Calculated properties

Compound; Space group; Case; Method; Remark; Result
SiH3N(CH3)2 adsorbed on Si-terminated CoSi2(111) precovered with 1.3 iPr-amd per nm²; -; 1.49 nm² cell, iPr-amd: N,N'-diisopropylacetamidinate; rev-vdW-DF2; it may split as it lands; "net QTAIM charge on the adsorbate -0.11 e; change in work function due to adsorption -0.52 eV; upper end of the adsorbate's harmonic vibrational spectrum 3029 cm⁻¹"
aqueous reaction H2O2 + H8O6Si4 (SMILES O[Si]1(O)O[SiH2]O[SiH2]O[SiH2]O1) → Si(OH)2(OOH)(OSiH2OSiH2OSiH2OH); -; undissociated molecules at 1 mol/L in pure water, no explicit solvent; ωB97M-V/C-PCM//B3LYP-D4; checked against only a few measurements; Gibbs free energy of reaction at 25 °C 51.6 kJ mol⁻¹
a single Zn adatom on bare NiSi(010), in the setting Pnma, whose b is the shortest axis; -; -; transition-state theory on r2SCAN+rVV10; "this method missed its lab check on barriers; probably depends on the cell's size; the thin slab distorts; the surface is metastable, as it has a lower form"; "k_hop,2 per path, second-easiest direction (T = 25 °C) 2.7e-06 s⁻¹; k_hop,2 per path, second-easiest direction (T = 100 °C) 0.012 s⁻¹; k_hop,2 per path, second-easiest direction (T = 250 °C) 170 s⁻¹; k_hop,2 per path, second-easiest direction (T = 400 °C) 34000 s⁻¹"
Cl_O defect in a-In-Ga-Zn-O with a cation ratio of In:Ga:Zn = 2:3:1; -; at an O site originally bonded to Ga at 1.85 Å, Ga at 2.02 Å, In at 2.09 Å; HSE06; "a learned potential made the glass; not checked against measurements; one site in one model"; Fermi level, counted upwards from the conduction band minimum, at which the ion takes two electrons and parts into a neutral O vacancy and a distant ion (charge +1) 0.47 eV
cubic Al1 Ir1; Pm3̄m; random distribution of Cl on the Ir sublattice, 6.1 per 100 lattice sites, or 12% of the Ir sites, atoms at rest, averaged over directions; r2SCAN + Kubo-Greenwood on PBEsol geometries; "spin-orbit coupling, which is left out, would probably raise it; many defects may have changed form on relaxing; not fully relaxed"; "electrical resistivity in the T → 0 limit 139 μΩ cm; residual electrical resistivity normalized by defect concentration 23 μΩ cm per % of sites"
thermal ALD of Al3Sc on Al/Sc-terminated Al3Sc(111) from Sc(Me-amd)Cp2, then Al(CH3CH(CH2)CH3)3; -; doses: 10 Pa for 2 s then 100 Pa for 10 s, with 5 s purges, Me-amd: N,N'-dimethylacetamidinate; a mean-field microkinetic model on r2SCAN+rVV10//rev-vdW-DF2 (worse than guessing on published processes); "this model missed its lab check; the model has no sink for the precursor's carbon, so any that stays limits growth; saturation is unsure, as dense layers rebuild the surface; the cycles deposit an excess of the co-reactant's metal, with solid AlN favoured; the co-reactant alone keeps depositing its own metal; not yet steady"; "net Al loading per cycle at T = 400 °C 29000 atoms/nm²; net Sc loading per cycle at T = 400 °C 0.00 atoms/nm²"
intermediate complex in the ligand exchange Nb(CH₃)₃F₂ + Al(CH₃)₃ → Nb(CH₃)₄F + Al(CH₃)₂F in the gas phase; -; singlet, with both the old and the new bonds; ωB97M-V//ωB97X-D3(BJ); not checked against measurements; enthalpy minus the summed enthalpies of the isolated reactants, all at 298 K -52.1 kJ mol⁻¹
cubic Al1 Ga3 P4; P4̄3m; cobalt replacing gallium, an ordered alloy, in the growth that favours it most, with chemical potentials relative to the elements of -0.53 eV for Co and -0.54 eV for Ga; r2SCAN with HSE06 band edges; not checked against measurements; "formation energy in the +1 charge state with the Fermi level at the valence band maximum 1.57 eV; formation energy in the 0 charge state with the Fermi level at the valence band maximum 1.80 eV; formation energy in the -1 charge state with the Fermi level at the valence band maximum 2.39 eV; formation energy in the -2 charge state with the Fermi level at the valence band maximum 4.54 eV; formation energy ΔEf with the Fermi level at the center of the bandgap 1.25 eV"
Mg3CdTe4; P-43m; Sn on Mg's site, an ordered alloy; r2SCAN+rVV10 with HSE06 band edges; -; "highest stable charge state 2 e; lowest stable charge state 0.00 e"
Al₂O₃ layer on the (0001) surface of Al₀.₂₅Ga₀.₇₅N; -; "O atom (bonded to 3 Al at 1.82 to 1.85 Å; 1.5 Å from the defect's centre; 3.7 Å into the amorphous Al2O3 from the interface at the Ga face (0001) of Al0.25Ga0.75N) at an O vacancy (charge +2; 2.7 Å into the amorphous Al2O3 from the interface at the Ga face (0001) of Al0.25Ga0.75N) in a stack"; r2SCAN ΔSCF on HSE06 geometries; "atoms' shifts narrowly missed their lab check; one small model of the interface; the glass has partly ordered"; EB(O 1s, with defect) − EB(O 1s, same atom without defect) 2.67 eV
W–O bond cleavage in WO₂(OH)-OWO₂OH (a cluster model of WO₃) by H₂SO₄ in aqueous solution; -; 3 further explicit waters, etchant at 1 mol/L, its parts already together, a path on which the metal first binds the new group; r2SCAN-D4/SMD//B3LYP-D4; "this method missed its lab check; the change with temperature is unreliable; the metal has fewer neighbors than in many solids, so may react far more easily than its film; the metal may hold too few waters; ωB97M-V's barriers on metals are below measured ones; forms with a further bridge, which can be much lower, were left out"; "log10(k_Eyring/s⁻¹) per bond at 80 °C with 1 mol/L pre-associated etchant 7.2; log10(k_Eyring/s⁻¹) per bond at 160 °C with 1 mol/L pre-associated etchant 8.3"
[TiO(C₆H₅O₃)(OH)₃]2- in aqueous media; -; "octahedral, singlet, ligand bound by 1 carbonyl O and 1 phenolic O; ligand, in any protonation state: maltolate"; B3LYP-D4/C-PCM with 12 explicit outer waters; -; "mean Ti–OAr bond length 2.051 Å; average Ti–O_carbonyl distance 2.641 Å; ⟨r(Ti–O_oxo)⟩ 1.697 Å; mean Ti–O(hydroxo) distance 1.985 Å; no. of H-bonds donated to outer H₂O 1; number of H-bonds accepted by the solute from the outer waters 9"
rhombohedral Ga1 In1 O4 Zn1; R3m; cadmium replacing indium; r²SCAN; this charge state isn't settled; "nearest-neighbour Cd–O distance, charge state +1 2.25 Å; Cd off-site displacement, q = +1 0.07 Å"
HfF₄(100) with one added HfF₄ unit; -; reaction Hf* + 4 F* + 4 Si(CH3)3(OCH3)(g) → Hf(OCH3)4(g) + 4 SiF(CH3)3(g) at the added Hf atom (originally bonded to 6 F), 1.52 nm² cell; RPBE//r2SCAN+rVV10; r2SCAN+rVV10 missed its lab check on which materials etch; overall reaction energy per atom removed -0.48 eV
OH⁻-mediated Ge–O cleavage of Ge(OH)F₂-OSiH₃, a cluster model of oxidized SiGe, in aqueous solution; -; 3 further explicit waters, etchant at 1 mol/L, an alternative to the lowest path found, associative path; r2SCAN-D4/SMD//B3LYP-D4; this method missed its lab check; activation free energy at 25 °C (largest rise from the reactants or any earlier minimum) 41.8 kJ mol⁻¹
P21/c HfO₂ with 12.5% of the cations replaced by Eu, charge-balanced by O vacancies at 3.12% site concentration; -; stress-free, one quasi-random Hf28Eu4O62 cell; GGA-PBEsol; not checked against measurements; energy difference from the polar Pca2_1 phase, E − E(Pca2_1) -29.3 meV per formula unit
InGaAs2; -; recoiling As atom, CuAu-ordered zinc blende structure, bonded to 2 Ga and 2 In, 144-atom cell at 0 K, kicked along [-1 0.25 0.08], 41° from pointing at a bonded neighbour, on a line that passes 1.6 Å from the Ga atom 1.9 Å ahead; r2SCAN molecular dynamics; "not checked against measurements; from the kinematics of one head-on collision with a free atom"; "kinematic threshold energy Eth of incident Xe ions for any lasting lattice damage 17.7 eV; threshold electron energy for any lasting knock-on damage 402 keV"
As₂Se₃ in the amorphous state; -; reaction As-As + H2 → As-H + H-As of one molecule with one As-As bond, at one 2.51 Å bond picked for a low transition state and as typical, with the attacked As bonded to 1 Se and 2 As, and the leaving As to 2 Se and 1 As at angles of 89° and 107° to the bond, in the product; r2SCAN+rVV10; a learned potential made the glass; "interatomic distance between the attacked and leaving arsenic atoms 3.88 Å; distance between the attacked As and the attacking H of the molecule 1.53 Å; H(attacking)–H(transferred) distance 3.47 Å; interatomic distance between the departing As and the migrating H 1.54 Å"
Ti2AlN; P63/mmc; Pt migration by the interstitial mechanism; optB86b-vdW on r2SCAN geometries; not checked against measurements; "migration energy in the (001) plane 0.27 eV; highest saddle-point energy along the Pt diffusion path relative to bulk Pt 0.55 eV"
a single In adatom on bare Ge(100), with buckled dimers (p(2×2)); -; -; r2SCAN+rVV10; may depend on the cell and k-mesh; "shortest distance to an Ge atom at the most stable adsorption site 2.81 Å; Δz from the clean surface's topmost atom, at the most stable binding site 1.34 Å; Bader charge at the lowest-energy site 0.43 e; size of the adatom's Hirshfeld spin moment at its lowest-energy binding site 0.00 μ_B"
monoclinic HfO2; P21/c; La on Hf's site next to W on Hf's site, charge -2, spin 3/2, about C1 symmetry, nucleus: Hf with 7 O at 2.06 to 2.19 Å, 3.2 Å from the atom with the most spin; r2SCAN on HSE06 geometries; "hardly checked against measurements for such a metal; the isotropic part lacks core polarization"; "¹⁷⁷Hf isotropic hyperfine parameter a_iso 7.26 MHz; ¹⁷⁷Hf dipolar HFC A_dip (A∥ = A_iso + 2A_dip) -0.13 MHz"
SiClI* dissociation to SiI* + Cl* over Si-terminated HfSi(210) (lattice constants b < c < a); -; -; harmonic transition-state theory on r2SCAN+rVV10//rev-vdW-DF2; the same calculation in rev-vdW-DF2 missed its lab check on barriers; "200 °C forward rate constant, log10(k/s⁻¹) 11.0; 300 °C forward rate constant, log10(k/s⁻¹) 11.3; 400 °C forward rate constant, log10(k/s⁻¹) 11.5; log10 of the backward rate constant in site⁻¹ s⁻¹ at 300 °C and unit coverages 8.8"
rutile GeO2; P42/mnm; N on O's site, net spin 0 μB at charge +5 and 1 μB at charge +4, in a metastable form at charge +4; HSE06; "it has rearranged away from the named sites; the same atoms are lower as another defect; an unsure charge correction; such barriers missed their lab check, and real ones can be far lower"; classical hole-capture energy barrier from the crossing of the configuration-coordinate curves, initial charge +4 0.16 eV
SiO₂ glass with six Si atoms per OH group (represented by Si₃₆O₇₅H₆); -; reaction Si-OH + CH3OH → Si-OCH3 + H2O of one molecule with one Si-OH bond, at one 1.61 Å bond picked as typical, with the attacked Si bonded to 4 O, and the leaving O to 1 H and 1 Si at an angle of 127° to the bond; PBE0-D3(BJ) on r2SCAN+rVV10 geometries; "the same calculation in r2SCAN+rVV10 missed its lab check on reaction energies; the glass is a bond-switching model"; energy of reaction (referenced to the free gas and pristine glass, with the byproduct desorbed to the gas phase, negative when favorable) 0.15 eV
InAlP2; P-4m2; Li on In's site; r2SCAN with HSE06 band edges + a polaron self-interaction correction; may be too deep; "(1-/2-) defect level above the top of the valence band 0.65 eV; (1-/2-) defect level below the bottom of the conduction band 1.61 eV"
monoclinic (P21/c) HfO2 with Ga on 9.38% of the cation sites and V on 9.38% of the cation sites; -; stress-free, one quasi-random Hf26Ga3V3O64 cell; r2SCAN+rVV10; -; "average Bader charge per Ga atom 2.01 e; average Bader charge per Hf atom 2.72 e; average Bader charge per V atom 2.36 e; average Bader charge per O atom -1.31 e"
orthorhombic C1 Mo2; Pbcn; ζ-Fe2N-type structure, axes a < c < b, in shear on (010) along [100], other stresses relaxed; r²SCAN; past the first instability in r2SCAN; "effective elastic constant of the slowest sound wave at shear strain γ = 17.5% -914.3 GPa; effective elastic constant of the slowest sound wave at shear strain γ = 21% -32.9 GPa"
the aqueous cleavage of the Al-N bond of AlCl2(H2O)-NHAl(OH)2(H2O) (a cluster model of AlN) by H2O2 (keeping its O-O bond); -; 3 further explicit waters, etchant at 1 mol/L, a path on which the metal first binds the new group; LC-ωPBE-D3(BJ)/SMD//B3LYP-D4; "this method missed its lab check; the metal has fewer neighbors than in many solids, so may react far more easily than its film; the metal may hold too few waters; ωB97M-V's barriers on metals are below measured ones; forms with a further bridge, which can be much lower, were left out"; "activation free energy at 25 °C (largest rise from the reactants or any earlier minimum) 84.8 kJ mol⁻¹; log10(k_Eyring/s⁻¹) per bond at 25 °C with 1 mol/L etchant -2.1"
gaseous ZnMe(OAc); -; name: (acetato)(methyl)zinc; binary-encounter-Bethe (BEB) theory on G0W0 levels//ωB97X-D3(BJ); not checked against measurements; "total ionisation cross section σ_ion for 12 eV electrons 0.288 Å²; total ionisation cross section σ_ion for 15 eV electrons 1.32 Å²; total ionisation cross section σ_ion for 20 eV electrons 3.88 Å²; total ionisation cross section σ_ion for 30 eV electrons 7.97 Å²; total ionisation cross section σ_ion for 50 eV electrons 11.9 Å²; total ionisation cross section σ_ion for 70 eV electrons 13.1 Å²"
NF₃ on unpassivated GaN(101̄0); -; coverage 1.01 per nm², intact; r2SCAN+rVV10; "not checked against measurements; at best metastable, as a reacted form is lower in r2SCAN+rVV10"; E_slab+ads − E_slab − E_ads,free -0.41 eV
Hf1 O4 Zr1; Pc; aluminum replacing zirconium complexed with lanthanum replacing hafnium, polar orthorhombic phase, Hf and Zr in alternate (001) planes, charge -1, spin 1/2, about C1 symmetry, nucleus: Zr with 7 O at 2.02 to 2.36 Å, 3.66 Å from the atom with the most spin; HSE06; "this charge is never the stable one; the isotropic part is numerically unsure by about 3 MHz; the isotropic part lacks core polarization"; "smallest-magnitude principal value of the ⁹¹Zr hyperfine tensor -1.07 MHz; ⁹¹Zr principal hyperfine coupling constant of intermediate magnitude 3.30 MHz; A(⁹¹Zr) principal value (largest in magnitude) 3.65 MHz"
the reaction CpH* → (Cp)* + H* on Al/Ru-terminated RuAl(110); -; -; optB88-vdW//rev-vdW-DF2; the same calculation in rev-vdW-DF2 missed its lab check; "reaction barrier measured from the adsorbed reactant 0.61 eV; transition-state energy referenced to the vapour-phase reactant -1.34 eV"